[r2SCAN+rVV10] K₃LaU₂S₆ in C2/m: total magnetic moment per atom = 0.50 μB/atom
[r2SCAN+rVV10] Na₃InS₃ in C2/c: Vzz at the In nucleus = 8.51 ×10²¹ V/m², asymmetry parameter of the electric field gradient at In = 0.58, magnitude of CQ(In) = 159 MHz, highest In NQR frequency = 25.8 MHz
[DFT-r2SCAN] PdGaAl in I4mm: absorptive part of the interband relative permittivity at 3 eV = 15, absorptive part of the interband relative permittivity at 5 eV = 8.9
[DFT-r2SCAN] Pt₁₂Zn₃Ge in P4/mmm: average interband contribution to Im(ε) in the 800–2500 nm range = 37
[r2SCAN+rVV10 shifted to the HSE06 gap] Nd₂(XeF₂)₅(AsF₆)₆ in C2/m: b-axis refractive index at 589 nm = 1.43, index of refraction at 589 nm for light polarized 52° from the c-axis = 1.49, refractive index at 589 nm in a direction 38° from the a axis = 1.61
[r2SCAN+rVV10] Rb₂KCdCl₅ in Immm: ΔE_hull = 68 meV atom⁻¹, energy of cohesion = 3.14 eV atom⁻¹, mass density = 2.91 g cm⁻³
[r2SCAN+U] Sr3Fe2PtO9 in P-3m1: electronic density of states N(EF) with SO coupling = 0.37 per eV per atom
[DFT-r2SCAN] SrCrTeO₆ in P3̄1c: O 2p orbital occupancy per atom = 5.0, DOS-weighted average of E − E_VBM over occupied O 2p states = -3.09 eV
[DFT-r2SCAN] Li₂TaSbO₆ in R3: ΔE_hull = 9 meV atom⁻¹, energy of cohesion = 5.46 eV atom⁻¹, mass density = 6.60 g cm⁻³, formation energy with SOC = -2.385 eV atom⁻¹
[DFT-r2SCAN] RbKAgCl₃ in P2₁/m: electronic band gap at the r2SCAN level without SOC = 3.13 eV
[DFT-r2SCAN] Rb₃PrPm₂O₆ in C2/m: enthalpy of formation = -2.80 eV atom⁻¹
[DFT-r2SCAN] V₆RhSi in Pm3̄: enthalpy of formation = -0.41 eV atom⁻¹
[DFT-r2SCAN] Hf₆N₅ in C2/m: absorptive part of the interband relative permittivity at 3 eV = 7.5, absorptive part of the interband relative permittivity at 5 eV = 3.8
[DFT-r2SCAN] La2N2Se in C2/c: elastic modulus c44 = 50.0 GPa, elastic modulus c55 = 54.8 GPa, elastic modulus c66 = 61.3 GPa, elastic modulus c15 = 5.9 GPa, elastic modulus c25 = -3.4 GPa, elastic modulus c35 = 20.8 GPa
[r2SCAN shifted to the HSE06 gap] Zn₃V₂O₈ in C2/c: refractive index at 589 nm in a direction 13° from the a axis = 2.07, index of refraction at 589 nm for light polarized 33° from the c-axis = 2.09, b-axis refractive index at 589 nm = 2.14
[r2SCAN+rVV10] RbZrP₂Se₇ in C2: average volume per atom = 28.8 A^3/atom